{"formula": "TiNBr", "case": "sheet", "xc": "GGA-PBE", "remark": "without LO-TO splitting", "highest Γ-point phonon frequency [1/cm]": 625}
{"formula": "TaIrO4", "sg": "Cmmm", "xc": "CHGNet 0.3.0 (machine-learned potential)", "lowest zone-center optical phonon frequency (negative if imaginary) [1/cm]": 36.77}
{"formula": "LaAl4", "sg": "I4/mmm", "xc": "r²SCAN", "density ρ [g/cm³]": 3.876, "avg. NN distance r_NN [Å]": 2.752, "cell parameter a [Å]": 4.347, "unit-cell parameter c [Å]": 11.19, "⟨d⟩ from the La site to its 16 NNs [Å]": 3.437, "experiment": "density 4.08 g/cm³ (tetragonal, X-ray density), a = 4.43 Å (BaAl4 type)"}
{"formula": "HfPtSi4", "sg": "Amm2", "xc": "r²SCAN", "DOS within ~0.2 eV of E_F [states/eV per atom]": 0.433}
{"formula": "GeSi3", "sg": "Cm", "case": "-1% biaxial strain in the (001) plane", "xc": "HSE06@PBE", "calculated electronic band gap [eV]": 0.99}
{"formula": "Mg6CdZnSe8", "sg": "Cmmm", "case": "+1% (100) biaxial strain", "xc": "DFT-LDA", "strain energy per atom [meV per atom]": 1.648, "average in-plane stress (tensile positive) [GPa]": 1.415}
{"formula": "Th2Zn17", "sg": "R-3m", "xc": "GGA-PBEsol", "calculated electronic band gap [eV]": 0.00}
{"formula": "Ge3Si7", "sg": "Cm", "case": "[100] axis strained uniaxially by +2.4%", "xc": "GGA-PBE", "CBM effective mass [mₑ]": 0.27}
{"formula": "GeSnSSe", "sg": "P4/mmm", "xc": "GGA-PBE", "lowest zone-center optical phonon frequency (negative if imaginary) [1/cm]": -163.5}
{"formula": "TaNb3N4", "sg": "C2", "case": "+2.25% shear strain between [100] and [001]", "xc": "DFT-LDA", "remark": "doubtful: the k-points may have missed a band edge, or a crossing of bands", "CBM effective mass [mₑ]": 0.50}
{"formula": "InB2N3", "sg": "P63/mcm", "xc": "rev-vdW-DF2", "hole eff. mass (directional harmonic avg.) [mₑ]": 1.071}
{"formula": "Sc2InAlN4", "sg": "Cmmm", "xc": "SevenNet-l3i5 (machine-learned potential)", "volume [Å3/atom]": 11.1}